Simulation summary

CdBi2 (space group P-3m1) by r2SCAN+rVV10 => magnetic moment 0.00 μ_B/atom